Computed values

Within r2SCAN+SOC, Au1 Cu1 Sn1 (space group I4/mmm, no. 139) (uniaxially strained by +4.5% along [110]) (remark: doubtful) is found to have an E_strain of 6.992 meV/atom.

Ir1 Si1 Ta1 (space group F4̄3m, no. 216) (-2.25% biaxial strain parallel to (001), zero out-of-plane strain) was studied in BLYP, where its E_strain equals 26.61 meV/atom and its average in-plane stress (σxx + σyy)/2 (tensile > 0) equals -10.95 GPa.

In5 Sb3 Sn1 Te1 (space group P1, no. 1) (-3.6% uniaxial deformation along [010], cell otherwise fixed) was studied in PET-OMat-S (machine-learned potential), where its E_strain equals 8.942 meV/atom and its uniaxial tensile stress (negative in compression) equals -2.229 GPa.

ordered K₀.₅Na₀.₅Mg₀.₂₅Zn₀.₇₅P (space group Fmm2, no. 42) (+3% uniaxial deformation along [100], cell otherwise fixed) was studied in r2SCAN, where its E_strain equals 5.258 meV/atom and its uniaxial tensile stress (negative in compression) equals 2.480 GPa.

Ba2 Mn2 O8 Sr1 (space group R3̄m, no. 166) (under biaxial strain of +1.5% in the (0001) plane) was studied in MACE-MPA-0 (machine-learned potential), where its E_strain equals 2.402 meV/atom and its average in-plane stress (σxx + σyy)/2 (tensile > 0) equals 1.635 GPa.

TaNbCo2Si2 (space group P-4m2) (+0.75% biaxial strain in the (001) plane) was studied in r2SCAN, where its E_strain equals 2.084 meV/atom and its average in-plane stress (σxx + σyy)/2 (tensile > 0) equals 3.020 GPa.

Within r2SCAN, MgZn3Se3Te (space group Amm2) (-1.5% biaxial strain in the (001) plane) is found to have an E_strain of 2.473 meV/atom and an average in-plane stress (σxx + σyy)/2 (tensile > 0) of -1.070 GPa.

ordered Zr₀.₅Ti₀.₅S₃ (space group Pm, no. 6) (shear strain of +1.8% between the [010] and [001] directions) was studied in optB86b-vdW, where its E_strain equals 0.413 meV/atom and its stress in shear equals 0.372 GPa.

2H-MoTe₂ (+2.25% uniaxial deformation along [11̄00], cell otherwise fixed) was studied in rev-vdW-DF2, where its E_strain equals 4.586 meV/atom and its uniaxial tensile stress (negative in compression) equals 2.569 GPa.

Within r2SCAN+D3(BJ), Al2 S4 Sr1 (space group I422, no. 97) (under biaxial strain of -1.6% in the (110) plane) is found to have an E_strain of 4.076 meV/atom and an average in-plane stress (σxx + σyy)/2 (tensile > 0) of -1.807 GPa.

Ge3 Pb1 Si3 Sn1 (space group Pm, no. 6) (under biaxial strain of -1% in the (001) plane) was studied in PET-OMAD-S (machine-learned potential), where its E_strain equals 1.777 meV/atom and its average in-plane stress (σxx + σyy)/2 (tensile > 0) equals -1.156 GPa.

Ba1 N8 O1 Si6 (space group Imm2, no. 44) (under biaxial strain of -3.6% in the (001) plane) was studied in PBEsol, where its E_strain equals 41.55 meV/atom and its average in-plane stress (σxx + σyy)/2 (tensile > 0) equals -15.95 GPa.

Within PET-OMat-S (machine-learned potential), ordered Cs₀.₅K₀.₅Br₀.₅I₀.₅ (space group R3m, no. 160) (+2% uniaxial deformation along [0001], cell otherwise fixed) is found to have an E_strain of 0.937 meV/atom and a uniaxial tensile stress (negative in compression) of 0.304 GPa.

Al2 C1 O1 (space group R3̄m, no. 166) (+3% biaxial strain parallel to (112̄0), zero out-of-plane strain) was studied in r2SCAN, where its E_strain equals 25.43 meV/atom and its average in-plane stress (σxx + σyy)/2 (tensile > 0) equals 12.68 GPa.

Within r2SCAN+D3(BJ)-ATM, Be1 S3 Te2 Zn4 (space group R3m, no. 160) (under biaxial strain of +1% in the (101̄0) plane) is found to have an E_strain of 1.651 meV/atom and an average in-plane stress (σxx + σyy)/2 (tensile > 0) of 1.206 GPa.

nine-layer rhombohedral BaRuO₃ (uniaxially strained by -1.6% along [0001]) was studied in PET-MAD-S 1.6 (machine-learned potential), where its E_strain equals 1.879 meV/atom and its uniaxial tensile stress (negative in compression) equals -2.743 GPa.